GaTiSi (Cmcm), at 9 gigapascals by HSE06 (remark: without LO-TO splitting) -> maximum zone-center phonon frequency (no LO-TO splitting) 436 cm-1
ZnNb5 (P-62m), in the unit cell of Zr5Zn by r2SCAN (remark: without LO-TO splitting) -> maximum zone-center phonon frequency (no LO-TO splitting) 143 cm-1
Ru2PbO6 (P-31m) by PBEsol (remark: without LO-TO splitting) -> maximum zone-center phonon frequency (no LO-TO splitting) 614 cm-1
AlPt2Mo (P4/mmm) by AM05 (remark: without LO-TO splitting) -> maximum zone-center phonon frequency (no LO-TO splitting) 335 cm-1